First-principles data

tetragonal RbCsSe in P42/mmc by r2SCAN → elastic constant C13 9.46 GPa, elastic constant C33 23.58 GPa, elastic constant C44 4.28 GPa, Poisson's ratio (Hill average) 0.333, longitudinal speed of sound in a polycrystal 2.465 km/s, transverse speed of sound in a polycrystal 1.234 km/s
MoNi in Pmma, on the lattice of MoIr by r2SCAN → lowest optical phonon at the zone centre (negative if imaginary) 32.88 cm⁻¹
MoPt2-type Ni2V, -0.8% biaxial strain in the (010) plane by HSE12s → calculated band gap 0.00 eV
In4P2AsSb in P3m1 by PBEsol → volume 28.3 Å³/atom
monoclinic In2CaS3O in Cm by r2SCAN → lattice constant a 13.14 Å, lattice constant b 3.779 Å, lattice constant c 6.218 Å, density 4.270 g/cm³, mean distance to the nearest neighbour 2.385 Å, β of the conventional cell 105.8 °
monoclinic Mo2WS2Se4 in Cm, +2.4% uniaxial strain along [010], other dimensions held by GFN1-xTB (tight binding) → energy relative to the unstrained cell 4.893 meV/atom, uniaxial stress, positive in tension 3.396 GPa
orthorhombic lutetium niobate (LuNbO4) in Cmcm by PBEsol → volume 15.4 Å³/atom
hexagonal Ga3Fe2Ti3 in P-62m by r2SCAN → volume 14.2 Å³/atom
Cu2CdSnTeS3 in Cm by evGW0@r²SCAN → calculated band gap 0.30 eV
tetragonal SnTa2 in I4/mmm by r2SCAN → formation energy -0.03 eV/atom
rhombohedral BAl6P6As in R3m by B3LYP → calculated smallest direct gap 1.879 eV
monoclinic SnCdCu2Se3S in Cm by PBEsol → transverse speed of sound in a polycrystal 1.994 km/s, elastic Debye temperature 234.2 K
monoclinic ordered In0.5Ga0.5S in P21/m, +1.6% biaxial strain in the (010) plane by TASK → calculated smallest direct gap 1.993 eV
tetragonal magnesium germanium phosphide (MgGeP2) in I-42d, +2.25% shear strain between [100] and [001] by r2SCAN (remark: without LO-TO splitting) → highest zone-center phonon 389 cm-1
rhombohedral Ca4P2HI in R-3m by MS-B86bl → calculated band gap 1.96 eV
orthorhombic Na3FrI4 in Cmmm by HSE06 → calculated smallest direct gap 4.097 eV
weberite-type La3TaO7 in Cmcm by N12 → volume 14.6 Å³/atom
monoclinic SnAlNaTe2Se2 in C2 by PBEsol → electron effective mass 0.48 m_e
tetragonal GaBAs2 in P-4m2 by PBE0-1/3 → calculated band gap 2.35 eV
orthorhombic FeCoScGe2 in F222 by r2SCAN (remark: doubtful: a missing or small moment may come from starting with too little spin, or none) → lattice constant a 5.494 Å, lattice constant b 5.496 Å, lattice constant c 9.712 Å, density 6.908 g/cm³, mean distance to the nearest neighbour 2.426 Å, mean distance from Fe to its 4 nearest neighbours 2.280 Å
trigonal Ti2NbSiC4 in P3m1 by HISS (remark: without LO-TO splitting) → highest zone-center phonon 747 cm-1
BaSn2 in Imma by HSE06 → lowest optical phonon at the zone centre (negative if imaginary) 47.15 cm⁻¹
tetragonal ordered TiIn0.5Ga0.5 in P4/mmm, on the lattice of Ti2InAl by HSE06 → density of states within about 0.2 eV of the Fermi level 0.499 states/eV per atom, mean Fermi velocity 4.321 10⁵ m/s
tetragonal Ir6RuTi in P4/mmm by OFR2 → volume 14.1 Å³/atom
triclinic Mg2Si3GeO10 in P-1 by HSE06 → calculated smallest direct gap 6.631 eV
rhombohedral ZnCd5SSe5 in R3, +1% biaxial strain in the (0001) plane by PBEsol → lowest optical phonon at the zone centre (negative if imaginary) 36.73 cm⁻¹
tetragonal W3NbPt4 in I4/mmm by r2SCAN → lowest optical phonon at the zone centre (negative if imaginary) 54.45 cm⁻¹
HfTaGaC in P-3m1, +1% biaxial strain in the (11-20) plane, other dimensions held by rev-vdW-DF2 → density of states within about 0.2 eV of the Fermi level 0.288 states/eV per atom
chalcopyrite SnMgP2, +1.2% uniaxial strain along [110] by PBEsol → lowest optical phonon at the zone centre (negative if imaginary) 81.17 cm⁻¹
tetragonal AlHg2CuS4 in I-42m by r2SCAN → volume 21.9 Å³/atom
orthorhombic PtIrW2 in Pmmm by WC → density of states within about 0.2 eV of the Fermi level 0.569 states/eV per atom, mean Fermi velocity 4.796 10⁵ m/s
InSbO2 in P63/mmc by SevenNet-0 (machine-learned potential) (remark: without LO-TO splitting) → highest zone-center phonon 532 cm-1